Computed values

When GaAl3O6 (space group R-3) (R-3 order with 12% unlike pairs) is calculated with PBE0 (remark: doubtful: it includes the strain energy of another functional's geometry), the energy relative to the R3 order is 1.025 meV/atom.